DFT results

DD-PBE0 on HSE06 geometries predicts that a N–N defect pair (N$_\text{O}$–N$_\text{O}$) in tetragonal rutile SnO$_{2}$ (charge -1, spin 1/2, about Cs symmetry, nucleus: Sn with 5 O at 2.04 to 2.09 Å and 1 N at 2.10 Å, 2.1 Å from the atom with the most spin) (remark: the isotropic part lacks core polarization) has an isotropic component of the tin-119 hyperfine tensor of 299 MHz and an anisotropic part (A∥ − a)/2 of the ¹¹⁹Sn hyperfine interaction of 9.09 MHz.